First-principles data

LC-ωPBE-D3(BJ)/SMD//B3LYP-D4 run on aqueous oxidation of the Si-Si bond of SiH2(OH)-SiH3 (a silicon cluster model) by H2O2 with F⁻, stepwise oxidation mechanism, with 3 additional explicit waters, etchant as a preformed complex at 1 M (remark: this method missed its lab check) finished: G(reactant complex) − G(separated reactants) at 25 °C = 12.0 kJ/mol, relative Gibbs energy of intermediate 1 (adduct, 25 °C, separated reactants = 0) = 42.1 kJ/mol, free energy of the second transition state (2 hydrogen transfers) with respect to the isolated reactants at 25 °C = 50.0 kJ/mol, Gibbs free energy change from the separated reactants to the second intermediate, an adduct, at 25 °C = 38.1 kJ/mol, relative free energy of the third TS with respect to the separated reactants, Si-O forms, Si-Si breaks, O-O breaks and H transfers, 25 °C = 80.5 kJ/mol, Gibbs free energy change from the separated reactants to the product complex at 25 °C = -511.4 kJ/mol
PBEsol ΔSCF on r2SCAN+rVV10 geometries run on α-cristobalite SiO2(101) with 2.4 OSiMe3 and 2.4 OH per nm², F atom (bonded to Ti; one of 4 alike) of intact adsorbed TiF4, coverage 0.61 per nm² (remark: not checked against measurements; one of several forms of this termination) finished: F 1s binding energy minus that of F bonded to Ti in gaseous TiF4 = -2.34 eV
r2SCAN molecular dynamics run on initially bare Ge(100), with buckled dimers (p(2×2)), then modified (added Cl: 9.4 per nm²), recoil ejection of GeCl3 from the surface, kick along the outward normal to the group GeCl3 as a whole, which has 1 Ge-Ge bond to the surface and whose Ge lies 1.39 Å below the highest atom, 1.28 nm² cell at 0 K, one trajectory after a recoil of 2.729 eV (remark: may be off, as the trajectory didn't conserve energy well) finished: kinetic energy of GeCl3 along the surface normal at t = 34.08 fs = 2.17 eV, kinetic energy of GeCl3 along the surface normal at t = 69.81 fs = 1.41 eV, kinetic energy of GeCl3 along the surface normal at t = 114.46 fs = 0.73 eV, kinetic energy of GeCl3 along the surface normal at t = 185.91 fs = 0.25 eV, kinetic energy of GeCl3 along the surface normal at t = 315.41 fs = 0.08 eV
HISS run on a C dangling bond (backed by three Si) with added S near the interface of SiO2 on the polar faces of 4H-SiC, 0.9 Å into the 4H-SiC from interface 2, the C face, (000-1), of 4H-SiC against SiO2 (remark: one site in one model; a lower structure may be missing; its depth differs with its charge; the same calculation in HSE06 missed its lab check) finished: (+1/0) charge transition level above the VBM of 4H-SiC = 0.63 eV, (0/-1) charge transition level above the VBM of 4H-SiC = 2.53 eV
DFT-PBEsol run on isolated Zr atom on the clean (10-10) surface of wurtzite-phase ZnO (remark: the same calculation in r2SCAN+rVV10 missed its lab check on metal adatoms; the adatom is metastable, as it's lower once it enters or rearranges the surface) finished: adatom adsorption energy E_ads (gas-phase atom as zero, negative if bound) = -5.932 eV
DD-r2SCAN run on beta-Ga2O3 [C2/m], S substituting for O (S_O), oxygen site having 3 gallium neighbours, mean distance 1.91 Å, excess of spin-up over spin-down worth 0 μB at charge +4 and 1 μB at charge +3, charge +4 relaxed to a metastable form (remark: it has rearranged away from the named sites; the same atoms are lower as another defect; a lower electronic state was found; one charge is never the lowest (negative U); one vibration describes it poorly; from an extrapolated curve; such barriers missed their lab check, and real ones can be far lower) finished: classical barrier for electron capture at charge state +4 (configuration-coordinate diagram) = 0.02 eV, Marcus electron-capture barrier, q = +4 = 0.00 eV
HISS run on a Ga vacancy near the interface of HfO2 on GaN(0001), 4.2 Å into the GaN from interface 2, the N face, (000-1), of GaN against HfO2, at a site bonded to 4 N (remark: one site in one model; a metastable level in HSE06; the defect moves or rebonds away from this site; includes a wider rearrangement of the stack; the same calculation in HSE06 missed its lab check) finished: trap energy E_T − E_V for the +3/+2 transition, with respect to the GaN valence band = 1.98 eV, trap energy E_T − E_V for the +3/0 transition, with respect to the GaN valence band = 1.67 eV
HSE06 (relaxed in HSE06) run on H interstitial in amorphous In-Sn-Zn-O (In:Sn:Zn = 1:1:1), sample size 17 (sites that can act as electron traps), Fermi level at E_C (remark: a learned potential made the glass; not checked against measurements) finished: fraction of sites with thermodynamically stable charge state +1 = 100 %
hybrid DFT (HSE06) run on zinc-blende BP [F-43m], Bi substituting for P (Bi_P), μ_i = μ_i(pure element) for every species (remark: not checked against measurements) finished: defect formation energy at mid-gap = 4.04 eV, defect charge state q (E_F at midgap) = 0.00 e, energy of formation for net charge 0 with the electron chemical potential at the VBM = 4.04 eV
RPBE//rev-vdW-DF2 run on AlHF adsorbed on Pt(111) (remark: the same calculation in rev-vdW-DF2 missed its lab check; some starts fell apart, so it may be short-lived) finished: formation energy relative to Al(s) and HF(g) = -2.19 eV
DFT (r2SCAN) run on amorphous Ga-Zn oxide (Ga:Zn = 1:2), Zn atom (bonded to 4 O; 3.17 Å from the defect) at an O vacancy holding two H (charge 0; as two H on metals; the missing O was bonded to 2 Ga and 1 Zn; nearest metals Zn at 1.7 Å, Ga at 2.3 Å, Ga at 2.3 Å, Zn at 3.4 Å and Ga at 3.4 Å) (remark: not checked against measurements; a learned potential made the glass; with the core hole its sign may differ) finished: initial-state Zn 1s core-level binding energy shift relative to the Zn average in the defect-free film = 0.20 eV, initial-state Zn 1s core-level shift (CLS) from the same atom's binding energy in the pristine structure = 0.18 eV
LDA + Kubo-Greenwood on PBEsol geometries run on Ir [Fm-3m], I randomly substituted for Ir, 5.8 defects per 100 lattice sites, static lattice, directionally averaged finished: ρ_0 = 29.8 μΩ·cm, specific residual resistivity of the defects ρ_0/c = 5.2 μΩ cm per % of sites
hybrid DFT (HSE06) run on HfSiO4 [I41/amd], Si on Hf's site next to Y on Hf's site, charge -2, spin 1/2, about C1 symmetry, nucleus: O with 1 Si at 1.60 Å and 1 Hf at 2.13 Å, 2.48 Å from the atom with the most spin finished: ¹⁷O isotropic hyperfine coupling constant = -76.0 MHz, uniaxial hyperfine constant b of the oxygen-17 nucleus (A∥ = a + 2b) = -6.37 MHz, oxygen-17 quadrupole coupling constant (QCC) = -2.55 MHz, quadrupole asymmetry parameter = 0.87, Voronoi atomic spin population ρ = 0.056 electrons, s-orbital spin population in the atom's PAW sphere = 0.008 electrons
r2SCAN+rVV10//rev-vdW-DF2 run on dissociation of adsorbed AlH(CH3)2 into Al(CH3)2* and H* on the Al/Ni-terminated (110) surface of NiAl at a Cp precoverage of 2.4 nm⁻², simulation cell of 1.64 nm² in the surface plane (remark: this method puts whole depositions too far uphill; the layer rearranges into a higher form than its reference, and a lower one may exist; the search may have missed a lower arrangement of the layer) finished: reaction energy at infinite separation of the adsorbed species = -0.20 eV
DFT (r2SCAN) run on 4H-SiC [P63mc], Sc on Si's site next to a vacancy of C, on the hexagonal site of C and the quasi-cubic site of Si, net spin 0 μB at charge +1 and 1 μB at charge 0 finished: configuration-coordinate difference ΔQ between the q = +1 and q = 0 equilibrium geometries = 1.32 amu^½ Å, max. atomic displacement, +1/0 = 0.12 Å
optB88-vdW//rev-vdW-DF2 run on the reaction SiH2(CH3)2* → SiH(CH3)2* + H* on W(110) (remark: not checked against measurements) finished: reaction energy at infinite separation of the adsorbed species = -0.23 eV